rhombohedral KNbO$_3$ (R3m), neutral K vacancy (V$_{\mathrm{K}}$), 35-atom cell, from the pure elements by MACE-MPA-0 (machine-learned potential) → E$_f$ 3.60 eV
SrPt2 (Fd-3m), neutral Sr vacancy, 24-atom cell, Pt-rich by MACE-MPA-0 (machine-learned potential) → E$_f$ -0.41 eV
As3 Ga1 In2 (P3m1), neutral Ga vacancy (V$_{\mathrm{Ga}}$), 24-atom cell, from the pure elements by LDA (remark: doubtful: it includes the strain energy of another functional's geometry) → E$_f$ 3.18 eV
Al2 In1 N3 (P3m1), neutral N vacancy (V$_{\mathrm{N}}$) (site 3 of 6), 48-atom cell, from the pure elements by AM05 (remark: doubtful: it includes the strain energy of another functional's geometry) → E$_f$ 1.55 eV
InGaS2 (P63mc), neutral Ga-on-In antisite, under +1.5% of biaxial strain in the (0001) plane, 32-atom cell, from the pure elements by MACE-MPA-0+D3(BJ) (machine-learned potential) → E$_f$ -0.26 eV
S2 Se1 Sn3 (P$\bar{3}$m1), neutral antisite S on the Se sublattice (S$_{\mathrm{Se}}$), 24-atom cell, from the pure elements by r²SCAN (remark: doubtful: it includes the strain energy of another functional's geometry) → E$_f$ -0.01 eV
Ge3 N8 Si3 (Pm), neutral N vacancy (V$_{\mathrm{N}}$) (site 5 of 8), 28-atom cell, from the pure elements by GGA-PBEsol → E$_f$ 5.51 eV
As1 Ga2 P1 (Cm), neutral P vacancy (V$_{\mathrm{P}}$), under -0.75% of biaxial strain in the (11-20) plane ({110} on the underlying cubic axes), 36-atom cell, from the pure elements by GGA-PBEsol → E$_f$ 3.17 eV
CsCl-type MgAu, neutral Au vacancy (V$_{\mathrm{Au}}$), 32-atom cell, Mg-rich by GGA-PBE → E$_f$ -0.07 eV
In2 Se1 Te1 (P1), neutral Te vacancy (V$_{\mathrm{Te}}$) (site 1 of 4), 32-atom cell, from the pure elements by PBE+D3(BJ) → E$_f$ 1.52 eV
Mo3 Nb1 S4 Se4 (Pm), neutral S vacancy (V$_{\mathrm{S}}$) (site 1 of 4), 24-atom cell, from the pure elements by PET-MAD-S 1.6 (machine-learned potential) (remark: doubtful: it includes the strain energy of another functional's geometry) → E$_f$ 3.12 eV
InTe (Fm-3m), neutral Te vacancy, 32-atom cell, In-rich by AM05 (remark: doubtful: it includes the strain energy of another functional's geometry) → E$_f$ 0.81 eV
As1 Fe4 Sb1 (P4mm), neutral Fe vacancy (V$_{\mathrm{Fe}}$) (next to 4 As, 4 Fe and 1 Sb), 24-atom cell, from the pure elements by MACE-MPA-0 (machine-learned potential) → E$_f$ -0.17 eV
Mg1 Nb1 O6 Ta1 (P$\bar{4}$2$_1$m), neutral antisite Ta on the Mg sublattice (Ta$_{\mathrm{Mg}}$), 36-atom cell, from the pure elements by r²SCAN (remark: doubtful: the cell isn't fully relaxed) → E$_f$ 1.98 eV
Ba2 La1 Nb1 O6 (C2/m), neutral O self-interstitial (O$_{\mathrm{i}}$), 30-atom cell, from the pure elements by WC (remark: doubtful: it includes the strain energy of another functional's geometry) → E$_f$ 0.08 eV
CdHg2Se3 (P3m1), neutral Hg vacancy (site 1 of 2), 24-atom cell, from the pure elements by SevenNet-l3i5 (machine-learned potential) → E$_f$ 1.42 eV